Task: estimate the GGA-PBEsol result for InAlNSb [#156] (remark: without LO-TO splitting).
Answer: ω_max(Γ) 658 cm^-1

Task: estimate the MACE-MPA-0 (machine-learned potential) result for Cu2ScGaO4 [#164] (remark: without LO-TO splitting).
Answer: ω_max(Γ) 680 cm^-1

Task: estimate the MACE-MPA-0 (machine-learned potential) result for ScAl5N6 [#156] (remark: without LO-TO splitting).
Answer: ω_max(Γ) 797 cm^-1

Task: estimate the PET-OMAD-S (machine-learned potential) result for PbSnS2 [R-3m] (remark: without LO-TO splitting).
Answer: ω_max(Γ) 221 cm^-1